First-principles data

formula	case	functional	remark	E_th (thermochemical, 0 K) [eV]
ion-pair process [GaBr3]2(g) + e⁻ → GaBr3⁺(g) + GaBr3⁻(g) + e⁻	-	PBE0-D3(BJ)//ωB97X-D3(BJ)	not checked against measurements	9.12
H-atom loss on electron ionization of gaseous CHBrI2 (products: CBrI2⁺ + H + 2 e⁻)	-	CCSD(T)//ωB97X-D3(BJ)	-	11.46
gas-phase ion-pair formation e⁻ + Sn(hmds)2 → Sn(hmds)⁺ + hmds⁻ + e⁻	hmds: bis(trimethylsilyl)amido	r²SCAN-D4//ωB97X-D3(BJ)	not checked against measurements	6.42
dissociative electron capture by gaseous InCl2(OH) to give InCl(OH) + Cl⁻	-	CCSD(T)//ωB97X-D3(BJ)	not checked against measurements	0.21
the gas-phase dissociative ionization e⁻ + SnH2Me → SnHMe + H⁺ + 2 e⁻	-	r²SCAN-D4//ωB97X-D3(BJ)	not checked against measurements	15.72
electron-impact ion-pair formation from gas-phase NiCl2(AsH3) giving NiCl(AsH3)⁺ and Cl⁻	-	B2GP-PLYP-D3(BJ)//ωB97X-D3(BJ)	not checked against measurements	7.64
gas-phase dissociative electron attachment e⁻ + BH2(tBu) → BH2⁻ + tBu	-	B2GP-PLYP-D3(BJ)//ωB97X-D3(BJ)	not checked against measurements; a ground state's spin is unsure	3.83
ionizing collision of an electron with a free ZrCl3(NCO) molecule producing ZrCl2(NCO) + Cl⁺ + 2e	-	r²SCAN-D4//ωB97X-D3(BJ)	not checked against measurements	18.02